DFT results

1. Cd2Mg3S2Te3 (R3m), +2% biaxial strain in the (0001) plane: AM05 lowest zone-center optical phonon frequency (negative if imaginary) 23.24 cm^-1
2. rhombohedral RbIrS₂ (R3̄m), fixed KIrS₂ cell: r²SCAN+D3(BJ)-ATM lowest zone-center optical phonon frequency (negative if imaginary) 96.36 cm^-1, mean high-frequency relative permittivity 8.129, n∞ (orientational average) 2.851
3. trigonal lithium indium telluride (LiInTe₂) (P3̄m1), pressure: 2 GPa: MACE-MPA-0 (machine-learned potential) lowest zone-center optical phonon frequency (negative if imaginary) 80.23 cm^-1
4. monoclinic Fr₂K₃I₂Br₃ (C2/m): r²SCAN lowest zone-center optical phonon frequency (negative if imaginary) 23.13 cm^-1, mean high-frequency relative permittivity 2.569, n∞ (orientational average) 1.603
5. tetragonal K₂MnCl₅Br (I4mm): HSE06 lowest zone-center optical phonon frequency (negative if imaginary) -25.45 cm^-1
6. rhombohedral CaZn₄S₄Se (R3m): GGA-PBEsol lowest zone-center optical phonon frequency (negative if imaginary) 10.38 cm^-1, mean high-frequency relative permittivity 5.907, n∞ (orientational average) 2.430
7. tetragonal Sc₅Ni₃ (P4/mmm): GGA-PBEsol lowest zone-center optical phonon frequency (negative if imaginary) 59.88 cm^-1
8. orthorhombic K₃CuO₂ (Ibam): SevenNet-l3i5 (machine-learned potential) lowest zone-center optical phonon frequency (negative if imaginary) -30.87 cm^-1
9. rhombohedral Bi₃InSe₃Te₃ (R3m): rVV10 lowest zone-center optical phonon frequency (negative if imaginary) 18.39 cm^-1
10. rhombohedral Y₂In₂S (R3̄m), biaxial ε∥ = -1%, (0001) plane: PET-MAD-S 1.6 (machine-learned potential) lowest zone-center optical phonon frequency (negative if imaginary) 41.88 cm^-1
11. monoclinic ordered Sr₀.₇₅Ca₀.₂₅Se₂ (P2), uniaxially strained by +2.4% along [001]: r²SCAN lowest zone-center optical phonon frequency (negative if imaginary) 53.46 cm^-1
12. rhombohedral ordered Zn₀.₂₅Hg₀.₇₅Te (R3m), fixed ZnCd₃Te₄ cell: r²SCAN lowest zone-center optical phonon frequency (negative if imaginary) 17.37 cm^-1
13. cubic MgPt₆Pd (Fm3̄m): SG4 lowest zone-center optical phonon frequency (negative if imaginary) 92.57 cm^-1
14. L12 TiCo₃, ε_biax = +1.5% in the (001) plane, all other strains zero: GGA-PBEsol lowest zone-center optical phonon frequency (negative if imaginary) 176.8 cm^-1
15. rhombohedral LuNaSSe (R3̄m): r²SCAN lowest zone-center optical phonon frequency (negative if imaginary) 61.16 cm^-1, mean high-frequency relative permittivity 5.325, n∞ (orientational average) 2.308, extraordinary minus ordinary refractive index -0.098
16. rhombohedral ordered Sn₀.₂₅Ge₀.₇₅S₀.₅Se₀.₅ (R3m), ε_biax = -1.5% in the (0001) plane, all other strains zero: GGA-PBEsol lowest zone-center optical phonon frequency (negative if imaginary) 57.75 cm^-1